| Crystal | System | Method | Remark | Result |
|---|---|---|---|---|
| amorphous SiO2 surface with 4.1 OH groups per nm² | band of the rock of CH3 bonded to Si (mixed with the antisymmetric Si-C stretch of CH3 bonded to Si; the 3rd highest in wavenumber of 3 such; 3 modes per cell) at the reacting site after the step O-H* + SiMe3(OEt) → O-SiMe3* + EtOH, in-plane cell area of 1.5 nm² | DFT-PBEsol | not checked against measurements; one small patch, and a learned potential made the glass; the product may have lower forms | IR intensity per cell from the dynamic dipole normal to the surface 0.4 km/mol |
| dissociative electron attachment to gas-phase ZrBr3 yielding ZrBr2⁻ + Br | - | CCSD(T)//ωB97X-D3(BJ) | not checked against measurements; a ground state's spin is unsure | thermochemical onset at 0 K 2.92 eV |
| the gas-phase reaction MoCp(CO)2(NO) → MoCp(CO)(NO) + CO | - | a collision-limit estimate on CCSD(T)//PBE0-D3(BJ) | not checked against measurements; a ground state's spin is unsure | log10 of the upper-bound first-order rate constant (s⁻¹) in the high-pressure limit at 200 °C -4.4; log10 of the upper-bound first-order rate constant (s⁻¹) in the high-pressure limit at 300 °C -0.5; log10 of the upper-bound first-order rate constant (s⁻¹) in the high-pressure limit at 400 °C 2.3 |
| the gas-phase dissociation SbO(OH)2⁻ → Sb(OH)2⁻ + O | - | ωB97M-V//ωB97X-D3(BJ) | not checked against measurements | dissociation energy at 0 K 5.52 eV |